DFT results

With r2SCAN meta-GGA, we obtain for orthorhombic AgBrF<sub>8</sub>Rb<sub>2</sub> (Immm) a root mean square displacement (RMSD) of Rb along the crystallographic a axis at 298 K of 0.158 Å, a u<sub>rms</sub>(Rb) along b at 298 K of 0.166 Å, a root mean square atomic displacement (Rb, ∥ c, 298 K) of 0.131 Å, a root mean square displacement (RMSD) of Ag along the crystallographic a axis at 298 K of 0.124 Å, a u<sub>rms</sub>(Ag) along b at 298 K of 0.146 Å and a root mean square atomic displacement (Ag, ∥ c, 298 K) of 0.106 Å.
Calculations on orthorhombic CaN<sub>4</sub>WZn<sub>2</sub> (Pmn2<sub>1</sub>) with r2SCAN meta-GGA yield a root mean square displacement (RMSD) of W along the crystallographic a axis at 298 K of 0.058 Å, a u<sub>rms</sub>(W) along b at 298 K of 0.064 Å, a root mean square atomic displacement (W, ∥ c, 298 K) of 0.065 Å, a root mean square displacement (RMSD) of N along the crystallographic a axis at 298 K of 0.079 Å, a u<sub>rms</sub>(N) along b at 298 K of 0.086 Å and a root mean square atomic displacement (N, ∥ c, 298 K) of 0.087 Å.
With r2SCAN meta-GGA, we obtain for tetragonal Ag<sub>3</sub>AlGa<sub>2</sub>Se<sub>6</sub> (I-4) a root mean square atomic displacement (Ag, ∥ c, 298 K) of 0.187 Å, an Ag RMS displacement ⊥ c at 298 K of 0.178 Å, a root mean square atomic displacement (Ga, ∥ c, 298 K) of 0.115 Å, a Ga RMS displacement ⊥ c at 298 K of 0.114 Å, a root mean square atomic displacement (Al, ∥ c, 298 K) of 0.113 Å and an Al RMS displacement ⊥ c at 298 K of 0.112 Å.
With r2SCAN+rVV10, we obtain for GaS (P-6m2) a root mean square atomic displacement (Ga, ∥ c, 298 K) of 0.110 Å, a Ga RMS displacement ⊥ c at 298 K of 0.100 Å, a root mean square atomic displacement (S, ∥ c, 298 K) of 0.118 Å and a S RMS displacement ⊥ c at 298 K of 0.094 Å.
Calculations on DyCuOSe (P4/nmm) with r2SCAN meta-GGA yield a root mean square atomic displacement (Dy, ∥ c, 298 K) of 0.081 Å, a Dy RMS displacement ⊥ c at 298 K of 0.070 Å, a root mean square atomic displacement (Cu, ∥ c, 298 K) of 0.142 Å, a Cu RMS displacement ⊥ c at 298 K of 0.142 Å, a root mean square atomic displacement (O, ∥ c, 298 K) of 0.091 Å and an O RMS displacement ⊥ c at 298 K of 0.071 Å.
With r2SCAN+rVV10, we obtain for tellurium-I a root mean square atomic displacement (Te, ∥ c, 298 K) of 0.112 Å and a Te RMS displacement ⊥ c at 298 K of 0.128 Å.
Calculations on BaNbO2N (P4mm) with r2SCAN meta-GGA yield a root mean square atomic displacement (N, ∥ c, 298 K) of 0.073 Å and a N RMS displacement ⊥ c at 298 K of 0.089 Å.
Calculations on tetragonal HfPd<sub>4</sub>Sb<sub>4</sub>Ti<sub>2</sub> (I-42m) with r2SCAN meta-GGA yield a root mean square atomic displacement (Hf, ∥ c, 298 K) of 0.070 Å, a Hf RMS displacement ⊥ c at 298 K of 0.070 Å, a root mean square atomic displacement (Ti, ∥ c, 298 K) of 0.078 Å, a Ti RMS displacement ⊥ c at 298 K of 0.077 Å, a root mean square atomic displacement (Pd, ∥ c, 298 K) of 0.080 Å and a Pd RMS displacement ⊥ c at 298 K of 0.079 Å.
Calculations on Ni(ClO4)2 (R-3) with r2SCAN+rVV10 yield a root mean square atomic displacement (Ni, ∥ c, 298 K) of 0.109 Å, a Ni RMS displacement ⊥ c at 298 K of 0.093 Å, a root mean square atomic displacement (Cl, ∥ c, 298 K) of 0.100 Å, a Cl RMS displacement ⊥ c at 298 K of 0.092 Å, a root mean square atomic displacement (O, ∥ c, 298 K) of 0.130 Å and an O RMS displacement ⊥ c at 298 K of 0.117 Å.
Calculations on orthorhombic barium tetraborate (Pmn2<sub>1</sub>) with r2SCAN meta-GGA yield a root mean square displacement (RMSD) of Ba along the crystallographic a axis at 298 K of 0.069 Å, a u<sub>rms</sub>(Ba) along b at 298 K of 0.069 Å, a root mean square atomic displacement (Ba, ∥ c, 298 K) of 0.067 Å, a root mean square displacement (RMSD) of B along the crystallographic a axis at 298 K of 0.058 Å, a u<sub>rms</sub>(B) along b at 298 K of 0.059 Å and a root mean square atomic displacement (B, ∥ c, 298 K) of 0.059 Å.
With r2SCAN meta-GGA, we obtain for triclinic AgCa<sub>2</sub>F<sub>6</sub> (P-1) a root mean square displacement (RMSD) of Ag along the crystallographic a axis at 298 K of 0.092 Å, a u<sub>rms</sub>(Ag) along b at 298 K of 0.091 Å, a root mean square atomic displacement (Ag, ∥ c, 298 K) of 0.079 Å, a root mean square displacement (RMSD) of Ca along the crystallographic a axis at 298 K of 0.088 Å, a u<sub>rms</sub>(Ca) along b at 298 K of 0.091 Å and a root mean square atomic displacement (Ca, ∥ c, 298 K) of 0.085 Å.
With r2SCAN meta-GGA, we obtain for trigonal LaO<sub>6</sub>RhTe (P-31c) a root mean square atomic displacement (La, ∥ c, 298 K) of 0.066 Å, a La RMS displacement ⊥ c at 298 K of 0.081 Å, a root mean square atomic displacement (Rh, ∥ c, 298 K) of 0.070 Å, a Rh RMS displacement ⊥ c at 298 K of 0.057 Å, a root mean square atomic displacement (Te, ∥ c, 298 K) of 0.068 Å and a Te RMS displacement ⊥ c at 298 K of 0.057 Å.